When an SnS-type monolayer of SiSe (uniform polarization reversal at fixed lattice) is calculated with r2SCAN (remark: not checked against measurements; the gap closes away from the polar form, so it's sensitive to the k-mesh), the energy barrier ΔE for ferroelectric switching is 794.72 meV per 4-atom cell.
When SnS-type SnGeS2 monolayer, GeS side up and SnS side down (uniform polarization reversal at fixed lattice) is calculated with HSE06 on r²SCAN+rVV10 geometries (remark: not checked against measurements; not at this method's own saddle), the energy barrier ΔE for ferroelectric switching is 411.12 meV per 4-atom cell.
We ran r²SCAN+rVV10 on the SnS-type monolayer Ge2STe with Ge and S in the upper half and Ge and Te in the lower half (uniform polarization reversal at fixed lattice) (remark: not checked against measurements; the gap closes away from the polar form, so it's sensitive to the k-mesh) and found that its energy barrier ΔE for ferroelectric switching is 397.83 meV per 4-atom cell.
We ran PBEsol on the SnS-type monolayer Sn2STe with Sn and S in the upper half and Sn and Te in the lower half (uniform polarization reversal at fixed lattice) (remark: not checked against measurements) and found that its energy barrier ΔE for ferroelectric switching is 59.74 meV per 4-atom cell.
When an SnS-type monolayer of PbSnSeTe (Sn and Se above, Pb and Te below) (uniform polarization reversal at fixed lattice) is calculated with r²SCAN+rVV10 (remark: not checked against measurements), the energy barrier ΔE for ferroelectric switching is 72.31 meV per 4-atom cell.
We ran PBEsol on an SnS-type monolayer of PbGeSe2 (Ge and Se above, Pb and Se below) (uniform polarization reversal at fixed lattice) (remark: not checked against measurements) and found that its energy barrier ΔE for ferroelectric switching is 54.48 meV per 4-atom cell.